First-principles data

1. the gas-phase abstraction MoH2(EtCp)2 + CH3 → MoH(EtCp)2 + CH4: transition-state theory with Eckart tunneling on PBE0-D3(BJ)//ωB97X-D3(BJ) (remark: not checked against measurements) log10 of the rate constant in cm³ molecule⁻¹ s⁻¹ (100 °C, high-pressure limit) -13.0, log10 of the rate constant in cm³ molecule⁻¹ s⁻¹ (200 °C, high-pressure limit) -13.0, log10 of the rate constant in cm³ molecule⁻¹ s⁻¹ (300 °C, high-pressure limit) -12.9, log10 of the rate constant in cm³ molecule⁻¹ s⁻¹ (400 °C, high-pressure limit) -12.9
2. insertion SiH(CH₃)₃(g) + SiHCl(g) → CH₃SiH(CH₃)SiHClCH₃(g): transition-state theory with Eckart tunneling on CCSD(T)//ωB97X-D3(BJ) (remark: the same calculation in ωB97M-V missed its lab check on rates; may be far slower at low pressure) log10 of the rate constant in cm³ molecule⁻¹ s⁻¹ (100 °C, high-pressure limit) -25.8, log10 of the rate constant in cm³ molecule⁻¹ s⁻¹ (200 °C, high-pressure limit) -23.5, log10 of the rate constant in cm³ molecule⁻¹ s⁻¹ (300 °C, high-pressure limit) -22.0, log10 of the rate constant in cm³ molecule⁻¹ s⁻¹ (400 °C, high-pressure limit) -20.9
3. gas-phase abstraction Rh(C2H4)2(acac) + NH2 → Rh(CH3C(O)CHC(CH2)O)(C2H4)2 + NH3, acac: acetylacetonate: transition-state theory with Eckart tunneling on r²SCAN-D4//ωB97X-D3(BJ) (remark: not checked against measurements) log10 of the rate constant in cm³ molecule⁻¹ s⁻¹ (100 °C, high-pressure limit) -13.4, log10 of the rate constant in cm³ molecule⁻¹ s⁻¹ (200 °C, high-pressure limit) -13.3, log10 of the rate constant in cm³ molecule⁻¹ s⁻¹ (300 °C, high-pressure limit) -13.2, log10 of the rate constant in cm³ molecule⁻¹ s⁻¹ (400 °C, high-pressure limit) -13.1
4. gas-phase formation of VHCl₃ and SiCl(CH₃)₃ from VCl₄ and SiH(CH₃)₃ via ligand exchange: transition-state theory with Eckart tunneling on PBE0-D3(BJ)//ωB97X-D3(BJ) (remark: not checked against measurements) log10 of the rate constant in cm³ molecule⁻¹ s⁻¹ (100 °C, high-pressure limit) -24.2, log10 of the rate constant in cm³ molecule⁻¹ s⁻¹ (200 °C, high-pressure limit) -22.2, log10 of the rate constant in cm³ molecule⁻¹ s⁻¹ (300 °C, high-pressure limit) -20.8, log10 of the rate constant in cm³ molecule⁻¹ s⁻¹ (400 °C, high-pressure limit) -19.8
5. gas-phase ligand exchange Ti(CH3)Cl3 + Al(N(CH3)2)3 → Ti(N(CH3)2)Cl3 + Al(N(CH3)2)2(CH3): transition-state theory with Eckart tunneling on ωB97M-V//ωB97X-D3(BJ) (remark: not checked against measurements; overstated, as the saddle lies below the reactants; the pair may be trapped as a complex) log10 of the rate constant in cm³ molecule⁻¹ s⁻¹ (100 °C, high-pressure limit) -16.5, log10 of the rate constant in cm³ molecule⁻¹ s⁻¹ (200 °C, high-pressure limit) -16.7, log10 of the rate constant in cm³ molecule⁻¹ s⁻¹ (300 °C, high-pressure limit) -16.7, log10 of the rate constant in cm³ molecule⁻¹ s⁻¹ (400 °C, high-pressure limit) -16.7
6. insertion GeCl₄(g) + SiHCl(g) → GeCl₃SiHCl₂(g): transition-state theory with Eckart tunneling on ωB97M-V//ωB97X-D3(BJ) (remark: this method missed its lab check on rates; may be far slower at low pressure) log10 of the rate constant in cm³ molecule⁻¹ s⁻¹ (100 °C, high-pressure limit) -15.2, log10 of the rate constant in cm³ molecule⁻¹ s⁻¹ (200 °C, high-pressure limit) -15.0, log10 of the rate constant in cm³ molecule⁻¹ s⁻¹ (300 °C, high-pressure limit) -14.8, log10 of the rate constant in cm³ molecule⁻¹ s⁻¹ (400 °C, high-pressure limit) -14.7
7. gas-phase oxygen transfer Ir(hfac)(CO) + N2O → IrO(hfac)(CO) + N2, hfac: hexafluoroacetylacetonate: transition-state theory with Eckart tunneling on r²SCAN-D4//ωB97X-D3(BJ) (remark: the same calculation in ωB97M-V missed its lab check on rates; needs a change of spin, so may be far slower; overstated, as the saddle lies below the reactants; strong spin-orbit coupling is left out; a far lower saddle may exist) log10 of the rate constant in cm³ molecule⁻¹ s⁻¹ (100 °C, singlet path, high-pressure limit) -10.3, log10 of the rate constant in cm³ molecule⁻¹ s⁻¹ (200 °C, singlet path, high-pressure limit) -10.9, log10 of the rate constant in cm³ molecule⁻¹ s⁻¹ (300 °C, singlet path, high-pressure limit) -11.3, log10 of the rate constant in cm³ molecule⁻¹ s⁻¹ (400 °C, singlet path, high-pressure limit) -11.5
8. gas-phase ligand exchange AlH(CH3)2 + Si(CH3)3(N(CH3)2) → AlH(N(CH3)2)(CH3) + Si(CH3)4: transition-state theory with Eckart tunneling on PW6B95-D3(BJ)//ωB97X-D3(BJ) (remark: not checked against measurements) log10 of the rate constant in cm³ molecule⁻¹ s⁻¹ (100 °C, high-pressure limit) -25.4, log10 of the rate constant in cm³ molecule⁻¹ s⁻¹ (200 °C, high-pressure limit) -23.7, log10 of the rate constant in cm³ molecule⁻¹ s⁻¹ (300 °C, high-pressure limit) -22.5, log10 of the rate constant in cm³ molecule⁻¹ s⁻¹ (400 °C, high-pressure limit) -21.7
9. the gas-phase protolysis V(N(CH3)2)4 + N2H4 → V(N(CH3)2)3(NH2NH) + HN(CH3)2: transition-state theory with Eckart tunneling on PBE0-D3(BJ)//ωB97X-D3(BJ) (remark: the same calculation in ωB97M-V missed its lab check on rates; part of the path wasn't followed, so the barrier may be higher) log10 of the rate constant in cm³ molecule⁻¹ s⁻¹ (100 °C, high-pressure limit) -23.1, log10 of the rate constant in cm³ molecule⁻¹ s⁻¹ (200 °C, high-pressure limit) -21.3, log10 of the rate constant in cm³ molecule⁻¹ s⁻¹ (300 °C, high-pressure limit) -20.1, log10 of the rate constant in cm³ molecule⁻¹ s⁻¹ (400 °C, high-pressure limit) -19.2
10. the gas-phase oxidative addition Mo(C6H6)(CO)2 + HCl → MoH(C6H6)Cl(CO)2: transition-state theory with Eckart tunneling on PW6B95-D3(BJ)//ωB97X-D3(BJ) (remark: the same calculation in ωB97M-V missed its lab check on rates; in ωB97M-V at 300 °C it's limited by collisions, so only an upper bound; part of the path wasn't followed, so the barrier may be higher; overstated, as the saddle lies below the reactants; may be far slower at low pressure) log10 of the rate constant in cm³ molecule⁻¹ s⁻¹ (100 °C, high-pressure limit) -9.4, log10 of the rate constant in cm³ molecule⁻¹ s⁻¹ (200 °C, high-pressure limit) -9.4, log10 of the rate constant in cm³ molecule⁻¹ s⁻¹ (300 °C, high-pressure limit) -9.3, log10 of the rate constant in cm³ molecule⁻¹ s⁻¹ (400 °C, high-pressure limit) -9.3
11. gas-phase conversion of Ru(NH₂)₂F₃ to Ru(NH₂)₃F₂ via protonolysis by NH₃ with release of HF: transition-state theory with Eckart tunneling on r²SCAN-D4//ωB97X-D3(BJ) (remark: the same calculation in ωB97M-V missed its lab check on rates) log10 of the rate constant in cm³ molecule⁻¹ s⁻¹ (100 °C, high-pressure limit) -13.5, log10 of the rate constant in cm³ molecule⁻¹ s⁻¹ (200 °C, high-pressure limit) -13.5, log10 of the rate constant in cm³ molecule⁻¹ s⁻¹ (300 °C, high-pressure limit) -13.5, log10 of the rate constant in cm³ molecule⁻¹ s⁻¹ (400 °C, high-pressure limit) -13.4
12. the gas-phase reaction HfCp2Cl2 + cyclo[CH2SiH2CH2SiH2] → Hf(CH2SiH2CH2SiH2(cyclo[CHCHCHCHCH]))CpCl2, second reactant: a molecular model of a carbosilane ring of two Si; surface modeled: a low-k organosilicate: transition-state theory with Eckart tunneling on PBE0-D3(BJ)//ωB97X-D3(BJ) (remark: not checked against measurements; another of the model's groups binds in the highest saddle, which may lie too low) log10 of the rate constant in cm³ molecule⁻¹ s⁻¹ (100 °C, high-pressure limit) -43.4, log10 of the rate constant in cm³ molecule⁻¹ s⁻¹ (200 °C, high-pressure limit) -37.6, log10 of the rate constant in cm³ molecule⁻¹ s⁻¹ (300 °C, high-pressure limit) -33.8, log10 of the rate constant in cm³ molecule⁻¹ s⁻¹ (400 °C, high-pressure limit) -31.1
13. gas-phase formation of Pt(CH₂CHCH₂)(CH₃) and Ga(CH₂CHCH₂)(CH₃)₂ from Pt(CH₂CHCH₂)₂ and Ga(CH₃)₃ via ligand exchange: transition-state theory with Eckart tunneling on PBE0-D3(BJ)//ωB97X-D3(BJ) (remark: not checked against measurements; a lower saddle may exist) log10 of the rate constant in cm³ molecule⁻¹ s⁻¹ (100 °C, high-pressure limit) -24.8, log10 of the rate constant in cm³ molecule⁻¹ s⁻¹ (200 °C, high-pressure limit) -21.1, log10 of the rate constant in cm³ molecule⁻¹ s⁻¹ (300 °C, high-pressure limit) -19.5, log10 of the rate constant in cm³ molecule⁻¹ s⁻¹ (400 °C, high-pressure limit) -18.8
14. gas-phase oxidative addition of CH₃CH₂I to Ir(CH₂CHCH₂)(CO)₃ to form Ir(CH₂CHCH₂)(C₂H₅)I(CO)₃: transition-state theory with Eckart tunneling on PBE0-D3(BJ)//ωB97X-D3(BJ) (remark: the same calculation in ωB97M-V missed its lab check on rates; may be far slower at low pressure; backside and radical paths weren't searched) log10 of the rate constant in cm³ molecule⁻¹ s⁻¹ (100 °C, high-pressure limit) -37.9, log10 of the rate constant in cm³ molecule⁻¹ s⁻¹ (200 °C, high-pressure limit) -33.0, log10 of the rate constant in cm³ molecule⁻¹ s⁻¹ (300 °C, high-pressure limit) -29.9, log10 of the rate constant in cm³ molecule⁻¹ s⁻¹ (400 °C, high-pressure limit) -27.6
15. gas-phase conversion of Si(CH₃)₃(OH) to Si(CH₃)₂(OH)₂ via protonolysis by H₂O with release of CH₄: transition-state theory with Eckart tunneling on r²SCAN-D4//ωB97X-D3(BJ) (remark: the same calculation in ωB97M-V missed its lab check on rates) log10 of the rate constant in cm³ molecule⁻¹ s⁻¹ (100 °C, high-pressure limit) -36.9, log10 of the rate constant in cm³ molecule⁻¹ s⁻¹ (200 °C, high-pressure limit) -32.3, log10 of the rate constant in cm³ molecule⁻¹ s⁻¹ (300 °C, high-pressure limit) -29.2, log10 of the rate constant in cm³ molecule⁻¹ s⁻¹ (400 °C, high-pressure limit) -27.0
16. the gas-phase protolysis Ta(CH3)3Cl2 + N2H4 → Ta(NH2NH)(CH3)3Cl + HCl: transition-state theory with Eckart tunneling on ωB97M-V//ωB97X-D3(BJ) (remark: this method missed its lab check on rates; one step's saddle wasn't found in DFT) log10 of the rate constant in cm³ molecule⁻¹ s⁻¹ (100 °C, high-pressure limit) -15.1, log10 of the rate constant in cm³ molecule⁻¹ s⁻¹ (200 °C, high-pressure limit) -15.0, log10 of the rate constant in cm³ molecule⁻¹ s⁻¹ (300 °C, high-pressure limit) -14.8, log10 of the rate constant in cm³ molecule⁻¹ s⁻¹ (400 °C, high-pressure limit) -14.7
17. gas-phase protolysis Ti(N(CH3)2)3Cp + N2H4 → Ti(N(CH3)2)3(NH2NH) + CpH: transition-state theory with Eckart tunneling on PBE0-D3(BJ)//ωB97X-D3(BJ) (remark: the same calculation in ωB97M-V missed its lab check on rates; part of the path wasn't followed, so the barrier may be higher) log10 of the rate constant in cm³ molecule⁻¹ s⁻¹ (100 °C, high-pressure limit) -23.4, log10 of the rate constant in cm³ molecule⁻¹ s⁻¹ (200 °C, high-pressure limit) -21.6, log10 of the rate constant in cm³ molecule⁻¹ s⁻¹ (300 °C, high-pressure limit) -20.4, log10 of the rate constant in cm³ molecule⁻¹ s⁻¹ (400 °C, high-pressure limit) -19.6
18. gas-phase formation of Sn(C₂H₅)₃(CH₃) and Zn(C₂H₅)(CH₃) from Sn(C₂H₅)₂(CH₃)₂ and Zn(C₂H₅)₂ via ligand exchange: transition-state theory with Eckart tunneling on PW6B95-D3(BJ)//ωB97X-D3(BJ) (remark: not checked against measurements) log10 of the rate constant in cm³ molecule⁻¹ s⁻¹ (100 °C, high-pressure limit) -34.7, log10 of the rate constant in cm³ molecule⁻¹ s⁻¹ (200 °C, high-pressure limit) -30.9, log10 of the rate constant in cm³ molecule⁻¹ s⁻¹ (300 °C, high-pressure limit) -28.4, log10 of the rate constant in cm³ molecule⁻¹ s⁻¹ (400 °C, high-pressure limit) -26.6
19. gas-phase formation of HfH₃F and SiH₃F from HfH₂F₂ and SiH₄ via ligand exchange: transition-state theory with Eckart tunneling on ωB97M-V//ωB97X-D3(BJ) (remark: not checked against measurements) log10 of the rate constant in cm³ molecule⁻¹ s⁻¹ (100 °C, high-pressure limit) -28.0, log10 of the rate constant in cm³ molecule⁻¹ s⁻¹ (200 °C, high-pressure limit) -24.9, log10 of the rate constant in cm³ molecule⁻¹ s⁻¹ (300 °C, high-pressure limit) -22.9, log10 of the rate constant in cm³ molecule⁻¹ s⁻¹ (400 °C, high-pressure limit) -21.4
20. gas-phase oxidative addition of HBr to W(CO)₅ to form WHBr(CO)₅: transition-state theory with Eckart tunneling on PW6B95-D3(BJ)//ωB97X-D3(BJ) (remark: the same calculation in ωB97M-V missed its lab check on rates; in ωB97M-V at 300 °C it's limited by collisions, so only an upper bound; part of the path wasn't followed, so the barrier may be higher; overstated, as the saddle lies below the reactants; may be far slower at low pressure) log10 of the rate constant in cm³ molecule⁻¹ s⁻¹ (100 °C, high-pressure limit) -9.6, log10 of the rate constant in cm³ molecule⁻¹ s⁻¹ (200 °C, high-pressure limit) -9.5, log10 of the rate constant in cm³ molecule⁻¹ s⁻¹ (300 °C, high-pressure limit) -9.5, log10 of the rate constant in cm³ molecule⁻¹ s⁻¹ (400 °C, high-pressure limit) -9.7
21. gas-phase conversion of SiBr₃OH to SiBr₂(OH)₂ via protonolysis by H₂O with release of HBr: transition-state theory with Eckart tunneling on ωB97M-V//ωB97X-D3(BJ) (remark: this method missed its lab check on rates; part of the path wasn't followed, so the barrier may be higher) log10 of the rate constant in cm³ molecule⁻¹ s⁻¹ (100 °C, high-pressure limit) -22.3, log10 of the rate constant in cm³ molecule⁻¹ s⁻¹ (200 °C, high-pressure limit) -20.6, log10 of the rate constant in cm³ molecule⁻¹ s⁻¹ (300 °C, high-pressure limit) -19.5, log10 of the rate constant in cm³ molecule⁻¹ s⁻¹ (400 °C, high-pressure limit) -18.7
22. gas-phase oxidative addition Ir(hfac)(CO)₂ + CH₄ → IrH(hfac)(CH₃)(CO)₂, hfac: hexafluoroacetylacetonate: transition-state theory with Eckart tunneling on PBE0-D3(BJ)//ωB97X-D3(BJ) (remark: the same calculation in ωB97M-V missed its lab check on rates; may be far slower at low pressure) log10 of the rate constant in cm³ molecule⁻¹ s⁻¹ (100 °C, high-pressure limit) -32.8, log10 of the rate constant in cm³ molecule⁻¹ s⁻¹ (200 °C, high-pressure limit) -28.5, log10 of the rate constant in cm³ molecule⁻¹ s⁻¹ (300 °C, high-pressure limit) -25.6, log10 of the rate constant in cm³ molecule⁻¹ s⁻¹ (400 °C, high-pressure limit) -23.5
23. gas-phase oxidative addition of SiHCl₃ to PtCl₂(CO) to form PtH(SiCl₃)Cl₂(CO): transition-state theory with Eckart tunneling on PBE0-D3(BJ)//ωB97X-D3(BJ) (remark: the same calculation in ωB97M-V missed its lab check on rates; overstated, as the saddle lies below the reactants; may be far slower at low pressure; another path may be far faster) log10 of the rate constant in cm³ molecule⁻¹ s⁻¹ (100 °C, high-pressure limit) -11.3, log10 of the rate constant in cm³ molecule⁻¹ s⁻¹ (200 °C, high-pressure limit) -12.2, log10 of the rate constant in cm³ molecule⁻¹ s⁻¹ (300 °C, high-pressure limit) -12.8, log10 of the rate constant in cm³ molecule⁻¹ s⁻¹ (400 °C, high-pressure limit) -13.2
24. gas-phase formation of TaH(CH₃)₂Cl₂ and GeH₃CH₃ from Ta(CH₃)₃Cl₂ and GeH₄ via ligand exchange: transition-state theory with Eckart tunneling on CCSD(T)//ωB97X-D3(BJ) (remark: not checked against measurements; its basis overbinds saddles with such heavy atoms, so the barrier is probably too low) log10 of the rate constant in cm³ molecule⁻¹ s⁻¹ (100 °C, high-pressure limit) -34.3, log10 of the rate constant in cm³ molecule⁻¹ s⁻¹ (200 °C, high-pressure limit) -30.1, log10 of the rate constant in cm³ molecule⁻¹ s⁻¹ (300 °C, high-pressure limit) -27.3, log10 of the rate constant in cm³ molecule⁻¹ s⁻¹ (400 °C, high-pressure limit) -25.3
25. gas-phase conversion of GaH₂(C₂H₅) to GaH₃ via protonolysis by H₂ with release of C₂H₆: transition-state theory with Eckart tunneling on PBE0-D3(BJ)//ωB97X-D3(BJ) (remark: the same calculation in ωB97M-V missed its lab check on rates) log10 of the rate constant in cm³ molecule⁻¹ s⁻¹ (100 °C, high-pressure limit) -27.1, log10 of the rate constant in cm³ molecule⁻¹ s⁻¹ (200 °C, high-pressure limit) -24.1, log10 of the rate constant in cm³ molecule⁻¹ s⁻¹ (300 °C, high-pressure limit) -22.1, log10 of the rate constant in cm³ molecule⁻¹ s⁻¹ (400 °C, high-pressure limit) -20.6
26. insertion AlF₃(g) + GeH₂(g) → Al(GeH₂F)F₂(g): transition-state theory with Eckart tunneling on r²SCAN-D4//ωB97X-D3(BJ) (remark: the same calculation in ωB97M-V missed its lab check on rates; overstated, as the saddle lies below the reactants; may be far slower at low pressure) log10 of the rate constant in cm³ molecule⁻¹ s⁻¹ (100 °C, high-pressure limit) -9.5, log10 of the rate constant in cm³ molecule⁻¹ s⁻¹ (200 °C, high-pressure limit) -9.4, log10 of the rate constant in cm³ molecule⁻¹ s⁻¹ (300 °C, high-pressure limit) -9.4, log10 of the rate constant in cm³ molecule⁻¹ s⁻¹ (400 °C, high-pressure limit) -9.4
27. gas-phase formation of Ti(CH₃)₃I and Al(CH₃)₂I from Ti(CH₃)₂I₂ and Al(CH₃)₃ via ligand exchange: transition-state theory with Eckart tunneling on r²SCAN-D4//ωB97X-D3(BJ) (remark: not checked against measurements; a lower saddle may exist; part of the path wasn't followed, so the barrier may be higher) log10 of the rate constant in cm³ molecule⁻¹ s⁻¹ (100 °C, high-pressure limit) -19.9, log10 of the rate constant in cm³ molecule⁻¹ s⁻¹ (200 °C, high-pressure limit) -19.0, log10 of the rate constant in cm³ molecule⁻¹ s⁻¹ (300 °C, high-pressure limit) -18.4, log10 of the rate constant in cm³ molecule⁻¹ s⁻¹ (400 °C, high-pressure limit) -17.9
28. gas-phase formation of MoClF₄ and BCl₂F from MoF₅ and BCl₃ via ligand exchange: transition-state theory with Eckart tunneling on r²SCAN-D4//ωB97X-D3(BJ) (remark: not checked against measurements; overstated, as the saddle lies below the reactants) log10 of the rate constant in cm³ molecule⁻¹ s⁻¹ (100 °C, high-pressure limit) -12.9, log10 of the rate constant in cm³ molecule⁻¹ s⁻¹ (200 °C, high-pressure limit) -13.4, log10 of the rate constant in cm³ molecule⁻¹ s⁻¹ (300 °C, high-pressure limit) -13.6, log10 of the rate constant in cm³ molecule⁻¹ s⁻¹ (400 °C, high-pressure limit) -13.8
29. gas-phase formation of Mo(C₂H₅)I₃ and Zn(C₂H₅)I from MoI₄ and Zn(C₂H₅)₂ via ligand exchange: transition-state theory with Eckart tunneling on PW6B95-D3(BJ)//ωB97X-D3(BJ) (remark: not checked against measurements; overstated, as the saddle lies below the reactants) log10 of the rate constant in cm³ molecule⁻¹ s⁻¹ (100 °C, high-pressure limit) -13.1, log10 of the rate constant in cm³ molecule⁻¹ s⁻¹ (200 °C, high-pressure limit) -13.7, log10 of the rate constant in cm³ molecule⁻¹ s⁻¹ (300 °C, high-pressure limit) -14.0, log10 of the rate constant in cm³ molecule⁻¹ s⁻¹ (400 °C, high-pressure limit) -14.2
30. the gas-phase protolysis AlH(CH3)2 + CH3CH2OH → AlH(CH3CH2O)(CH3) + CH4: transition-state theory with Eckart tunneling on CCSD(T)//ωB97X-D3(BJ) (remark: the same calculation in ωB97M-V missed its lab check on rates; overstated, as the saddle lies below the reactants) log10 of the rate constant in cm³ molecule⁻¹ s⁻¹ (100 °C, high-pressure limit) -12.6, log10 of the rate constant in cm³ molecule⁻¹ s⁻¹ (200 °C, high-pressure limit) -13.1, log10 of the rate constant in cm³ molecule⁻¹ s⁻¹ (300 °C, high-pressure limit) -13.4, log10 of the rate constant in cm³ molecule⁻¹ s⁻¹ (400 °C, high-pressure limit) -13.5
31. gas-phase abstraction Rh(EtCp)(chd) + OH → Rh(cyclo[C(CH2CH2)CHCHCHCH])(chd) + H2O, chd: 1,3-cyclohexadiene: transition-state theory with Eckart tunneling on PW6B95-D3(BJ)//ωB97X-D3(BJ) (remark: not checked against measurements; overstated, as the saddle lies below the reactants) log10 of the rate constant in cm³ molecule⁻¹ s⁻¹ (100 °C, high-pressure limit) -11.4, log10 of the rate constant in cm³ molecule⁻¹ s⁻¹ (200 °C, high-pressure limit) -11.8, log10 of the rate constant in cm³ molecule⁻¹ s⁻¹ (300 °C, high-pressure limit) -12.1, log10 of the rate constant in cm³ molecule⁻¹ s⁻¹ (400 °C, high-pressure limit) -12.2
32. gas-phase abstraction Mo(PhMe)2 + OH → Mo(cyclo[C(CH2)CHCHCHCHCH])(PhMe) + H2O: transition-state theory with Eckart tunneling on ωB97M-V//ωB97X-D3(BJ) (remark: not checked against measurements; in ωB97M-V at 300 °C it's limited by collisions, so only an upper bound; overstated, as the saddle lies below the reactants) log10 of the rate constant in cm³ molecule⁻¹ s⁻¹ (100 °C, high-pressure limit) -9.3, log10 of the rate constant in cm³ molecule⁻¹ s⁻¹ (200 °C, high-pressure limit) -9.2, log10 of the rate constant in cm³ molecule⁻¹ s⁻¹ (300 °C, high-pressure limit) -9.2, log10 of the rate constant in cm³ molecule⁻¹ s⁻¹ (400 °C, high-pressure limit) -9.1